At the MACE-MPA-0 (machine-learned potential) level, rhombohedral Sr$_2$AgSb (R-3m) shows a bulk modulus of 27 GPa.